According to PBE0-D3(BJ), the gas-phase reaction SeMeCl → SeCl + Me has a r(Se-C), leaving ligand, reactant geometry of 1.932 Å, a Wiberg-Mayer bond order to the leaving group (total) of 1.02, a relaxed force constant of the dissociating bond of 261 N/m, a net Bader charge on the leaving group in the reactant of -0.04 e and an unrelaxed electronic dissociation energy of 308 kJ/mol.

According to PBE0-D3(BJ), the gas-phase reaction SeEt2 → SeEt + Et has a r(Se-C), leaving ligand, reactant geometry of 1.952 Å, a Wiberg-Mayer bond order to the leaving group (total) of 0.99, a relaxed force constant of the dissociating bond of 246 N/m, a net Bader charge on the leaving group in the reactant of -0.07 e and an unrelaxed electronic dissociation energy of 306 kJ/mol.